DFT results

r²SCAN run on C_Si at the (113) twin boundary in C54 TiSi2, one solute atom per 0.72 nm², with a the shortest axis and c the longest (remark: not checked against measurements; may depend strongly on the coverage; the fracture surfaces are metastable) finished: free-surface segregation energy from its most stable form, off the lattice sites beside an empty Si site, in bulk TiSi2 (negative if bound) (solute at its most stable site on either fracture surface) = -2.57 eV